Simulation summary

| Compound | Symmetry | System | Functional | Remark | Result |
|---|---|---|---|---|---|
| MoSi2 | I4/mmm | O trapped at a vacancy of Si, O next to 2 Si and 1 Mo | DFT (r2SCAN) | not checked against measurements | vacancy trapping energy of interstitial oxygen neglecting zero-point energy (positive when trapping is favorable) 2.09 eV; interstitial O–vacancy binding energy including zero-point energy (positive = attractive) 2.11 eV |
| W on Ga's site with added H near the interface of amorphous Al2O3 on amorphous InGa3Zn2O8 | - | 0.6 Å into the amorphous InGa3Zn2O8 from interface 1 | DFT (r2SCAN) | one site in one model; includes a wider rearrangement of the stack; an unsure charge correction; the passivant doesn't stay bonded at the defect; its depth differs with its charge; not checked against measurements | ΔE_pass relative to H2 molecules, E_F at mid-gap of a-InGa3Zn2O8 (negative = exothermic) -1.50 eV |
| the reaction Ru(CH2CHCHCH2)(PhEt)(g) + 2 CH3OH(g) → Ru(s) + 6 C2H4(g) + 2 CO(g) | - | PhEt: ethylbenzene | rev-vdW-DF2 | this method missed its lab check, putting depositions too far uphill | ΔE_elec of reaction 4.20 eV; Gibbs free energy change at 200 °C for gaseous reactants and products each at 1 bar -0.22 eV; Gibbs free energy change at 300 °C for gaseous reactants and products each at 1 bar -1.04 eV; Gibbs free energy change at 400 °C for gaseous reactants and products each at 1 bar -1.85 eV |
| breakdown of CH2CN already adsorbed on Ni/Si-terminated NiSi(111) into CH2* and CN* | - | - | harmonic transition-state theory on r2SCAN+rVV10//rev-vdW-DF2 | the same calculation in rev-vdW-DF2 missed its lab check on barriers | 300 °C reverse rate constant per site at unit coverages, log10(k/s⁻¹) -2.3 |
| BaF2(111) facet | - | reaction BaH* + F* → Ba vacancy + BaHF(g) at a top Ba atom (originally bonded to 7 F), 1.48 nm² slab cell | RPBE//r2SCAN+rVV10 | not checked against measurements | etch product desorption energy 4.26 eV |
| amorphous Ga-Zn oxide (Ga:Zn = 1:2) | - | O atom (of a hydroxyl; neighbours Ga at 1.89 Å (which has 4 O), Zn at 2.03 Å (4 O); H at 0.999 Å; 1.0 Å from the defect) at interstitial H (charge +1; as a hydroxyl; nearest metals Ga at 2.4 Å, Zn at 2.4 Å, Zn at 2.5 Å, Zn at 2.9 Å and Zn at 3.0 Å) | DFT (r2SCAN) | not checked against measurements; a learned potential made the glass; includes a lasting rearrangement of the glass; without the cell's charged background, about 0.2 eV higher per unit of positive charge; with the core hole its sign may differ | initial-state O 1s core-level binding energy shift relative to the O average in the defect-free film 0.63 eV; initial-state ΔBE(O 1s) vs. the same atom without the defect 0.47 eV |
| amorphous InGaZnO4 quenched at 3 K/ps | - | O atom (bonded to 2 In and 2 Ga; 3.13 Å from the defect) at an O vacancy holding one H (charge -1; as H on metal; the missing O was bonded to 1 In, 1 Ga and 1 Zn; nearest metals Zn at 1.7 Å, In at 2.0 Å, Ga at 2.6 Å, Ga at 3.4 Å and Ga at 3.6 Å) | DFT (r2SCAN) | not checked against measurements; a learned potential made the glass; metals trap two of the electrons, and in HSE06 such forms are almost never as stable as charge +1; without the cell's charged background, about 0.2 eV higher per unit of positive charge; with the core hole its sign may differ | initial-state O 1s core-level binding energy shift relative to the O average in the defect-free film 0.60 eV; initial-state ΔBE(O 1s) vs. the same atom without the defect -0.12 eV |
| TaN | #187 | Fe diffusion by exchange with a vacancy, substituting for N, as a complex with a vacant N site | PBEsol on r2SCAN geometries | not checked against measurements; may not be converged with the cell's size | E_b(solute–vacancy), with E_b > 0 for attraction 2.48 eV |